## rhombohedral Mg$_2$Ir$_3$P (R-3m)
r²SCAN results
number of electrons in occupied 5d states per Ir atom: 8.2
occupied Ir 5d band center relative to the Fermi level: -2.94 eV
number of electrons in occupied 3p states per P atom: 3.5
occupied P 3p band center relative to the Fermi level: -5.84 eV

## tetragonal Th$_3$AlC$_3$ (P4/mmm)
r²SCAN results
R(450 nm): 41 %
R(550 nm): 43 %
R(633 nm): 45 %
R(650 nm): 46 %

## tetragonal La$_9$InAl$_2$ (P4/mmm)
r²SCAN results
plasma energy: 3.50 eV
r.m.s. Fermi speed: 3.22 ×10⁵ m/s
ρ·λ: 14.5 ×10⁻¹⁶ Ω m²
minimum plasma frequency: 3.40 eV
ħω_p (max): 3.55 eV
ρλ along the most favorable axis: 14.1 ×10⁻¹⁶ Ω m²

## trigonal BaB$_{12}$H$_{12}$ (P31c)
r²SCAN results
B$_0$: 18 GPa

## Ba2UN3 (Cmme)
r²SCAN results
nearest-neighbour bond length d(U–N): 1.97 Å
nearest-neighbour bond length d(Ba–N): 2.80 Å

## monoclinic Ba$_8$AgAu$_2$ (C2/m)
r²SCAN results
plasma energy: 1.57 eV
r.m.s. Fermi speed: 2.10 ×10⁵ m/s
ρ·λ: 44.3 ×10⁻¹⁶ Ω m²
minimum plasma frequency: 1.13 eV
ħω_p (max): 2.15 eV
ρλ along the most favorable axis: 24.9 ×10⁻¹⁶ Ω m²

## triclinic C$_{12}$H$_{14}$Cl$_2$N$_2$OS (P-1)
r2SCAN+rVV10 results
C24: 1.1 GPa
C25: 3.2 GPa
C26: 2.6 GPa
C34: 1.2 GPa
C35: 1.9 GPa
C36: -0.6 GPa

## rhombohedral LiAuF$_6$ (R-3)
r²SCAN results
C15: -0.8 GPa

## K2Al(IO3)6 (R-3)
r²SCAN results
number of electrons in occupied 3p states per K atom: 6.0
occupied K 3p band center relative to the Fermi level: -10.83 eV
number of electrons in occupied 3p states per Al atom: 0.7
occupied Al 3p band center relative to the Fermi level: -4.85 eV
number of electrons in occupied 5p states per I atom: 2.2
occupied I 5p band center relative to the Fermi level: -5.11 eV

## monoclinic Cu$_3$GeSeS$_3$ (Cm)
r²SCAN results
absorptive part of the interband relative permittivity at 0.5 eV: 20
absorptive part of the interband relative permittivity at 0.75 eV: 5.6
absorptive part of the interband relative permittivity at 1 eV: 2.8
absorptive part of the interband relative permittivity at 1.25 eV: 1.3
absorptive part of the interband relative permittivity at 1.5 eV: 0.92
absorptive part of the interband relative permittivity at 2 eV: 3.3

## orthorhombic Y$_2$Mn$_3$Ge$_4$ (Cmce)
r²SCAN results
calculated E$_g$: 0.00 eV

## monoclinic MgCuSi (C2/m)
r²SCAN results
real dielectric function ε$_1$(633 nm): 1.9
imaginary dielectric function ε$_2$(633 nm): 21